Computed values

Crystal, Symmetry, Case, Theory, Remark, Result
ScGaInAsS3, Cm, -, r2SCAN+D3(BJ)-ATM, doubtful, "mean high-frequency relative permittivity 6.284; n_avg (long-wavelength limit, mean over directions) 2.507"
Fe4YMg, F-43m, -, rVV10, -, magnetization M 1.24 μ_B/atom
monoclinic Y2O3, C2/m, +2.25% uniaxial strain along [100], DFT (r2SCAN), -, ΔE vs. the undeformed cell 2.905 meV per atom; uniaxial normal stress (compression negative) 3.030 GPa
ordered Ga0.5Al0.5N, Pmn2_1, -3% (001) biaxial strain, DD-RSH-CAM, -, computed E_gap 5.05 eV
SrPb2O2I2, C2/m, -, r2SCAN+rVV10, without LO-TO splitting, highest optical phonon frequency at Γ 418 cm^-1
Zn2Pt2Ba, I4/mmm, -, DFT-PBEsol, -, mean atomic volume 20.3 Å³/atom
SnGaCa4, P4/mmm, -, DFT-PBEsol, -, mean atomic volume 33.4 Å³/atom
Ga2AlB6, R-3m, -, PET-MAD-S 1.6 (machine-learned potential), -, bulk modulus 162 GPa
Al2GaBN4, I-42m, -1% (001) biaxial strain, PET-OMAD-S (machine-learned potential), -, "lattice thermal conductivity at 300 K, averaged over x, y and z 72.76 W m⁻¹ K⁻¹; phonon thermal conductivity κph in the plane normal to c at 300 K 77.60 W m⁻¹ K⁻¹; lattice thermal conductivity parallel to c (300 K) 63.09 W m⁻¹ K⁻¹; isotopically pure lattice thermal conductivity κ_pure at 300 K, averaged over x, y and z 76.13 W m⁻¹ K⁻¹"
PbHf2As3, P-4m2, -, DFT-PBEsol, -, mean atomic volume 20.3 Å³/atom
SnSi2, I4_1/amd, -0.75% (001) biaxial strain, DFT (r2SCAN), -, ε⊥ (normal to the (001) plane) 0.573 %
ordered MgS0.6Se0.2Te0.2, R3m, -, DFT (r2SCAN), -, computed minimum vertical band gap 1.926 eV
GaBAsSb, Cc, -, PET-OMAD-S (machine-learned potential), -, Voigt–Reuss–Hill shear modulus 51.19 GPa; VRH-averaged elastic modulus E 127.0 GPa; isotropic Poisson ratio (VRH) 0.240; empirically estimated Vickers hardness 7.730 GPa; polycrystalline longitudinal elastic wave velocity vl 5.083 km/s; S-wave velocity of the polycrystalline material 2.972 km/s
ordered Cs0.5K1.5AuBi, Pm, -, SevenNet-l3i5 (machine-learned potential), doubtful: it relaxed to a cell whose proportions differ from the given one's by over 8%, Debye temperature derived from elastic moduli 83.85 K
PtS, R3m, -, DFT-PBEsol, -, lowest Γ-point phonon frequency excluding acoustic modes (imaginary reported as negative) 81.01 cm^-1
MgPd2Sc3, P4/mmm, -, PET-OMat-S (machine-learned potential), -, mean atomic volume 19.8 Å³/atom